DFT results

formula	space group	theory	remark	magnetic moment [μB per atom]
InAlTiGeO6	C2	r2SCAN meta-GGA	-	0.00
KBa$_{2}$YC$_{4}$N$_{8}$	P422	r2SCAN meta-GGA	-	0.00
CaPoO$_{3}$	R$\bar{3}$	r2SCAN meta-GGA	-	0.00
NbCuF$_{8}$	P2$_{1}$	r²SCAN+rVV10	-	0.00
SnNiSm	Pnma	r2SCAN meta-GGA	4f moments left out	0.00
LiLu2CuSe4	P21/c	r2SCAN meta-GGA	-	0.00
Na$_{6}$Ca$_{4}$O$_{26}$S$_{6}$	P1	r2SCAN meta-GGA	-	0.00
PtBr$_{2}$F$_{2}$	Pmna	rev-vdW-DF2	-	0.00
double perovskite MoNiBa$_{2}$O$_{6}$	-	r²SCAN+U	-	0.00
W$_{9}$Ta$_{2}$Cs$_{2}$S$_{22}$	Amm2	optB88-vdW	-	0.00
Zn$_{8}$AgCa$_{7}$O$_{16}$	Pm	r²SCANh	-	0.00
OsPrSi	Pnma	r2SCAN meta-GGA	4f moments left out	0.00
Pb$_{3}$AgK$_{5}$I$_{12}$	P1	HSEsol	-	0.00
TlO$_{2}$H	R3m	r²SCAN+rVV10	-	0.00
Ti$_{4}$RbO$_{3}$N$_{2}$	R$\bar{3}$m	r²SCAN+rVV10	-	0.00
GeNb$_{4}$S$_{8}$	P6$_{3}$/mmc	r²SCAN+rVV10	-	0.00
Mo$_{2}$Ni$_{6}$Sb$_{2}$O$_{17}$	P$\bar{1}$	r²SCAN+U+rVV10	-	0.00
SnGe$_{2}$O$_{6}$	P4$_{2}$/mnm	r²SCAN+rVV10	-	0.00
CuLiCs$_{2}$Te$_{2}$	Pccm	HSE06+D3	-	0.00
Sn$_{3}$Li$_{2}$Br$_{8}$	P$\bar{1}$	HSEsol	-	0.00
Bi3Sc2IrO9	P-3	HSE06+D3	-	0.00
ThNH	Pnma	r2SCAN meta-GGA	-	0.00
orthorhombic barium orthosilicate	-	r2SCAN meta-GGA	-	0.00
Ti9Ta11Sn2Ge6C16	R-3m	DFT (PBEsol)	-	0.00
Mo$_{6}$GaLi$_{11}$O$_{24}$	P1	HSE06 hybrid DFT	-	0.00
CdPt$_{4}$BaB$_{2}$	I$\bar{4}$2m	r2SCAN meta-GGA	-	0.00
Mg2ZrTe4	P2/m	r²SCAN+rVV10	-	0.00
Ga$_{2}$GeTe$_{2}$	P3m1	r²SCAN+rVV10	-	0.00
ZnGe$_{2}$Te	P$\bar{3}$m1	r2SCAN meta-GGA	-	0.00
Fe$_{6}$HfSi$_{4}$P$_{2}$	Immm	r2SCAN meta-GGA	-	0.00
Co$_{2}$ReVB$_{2}$	Pmn2$_{1}$	r2SCAN meta-GGA	-	0.00
aluminium phosphide	P4/nmm	r²SCAN+rVV10	-	0.00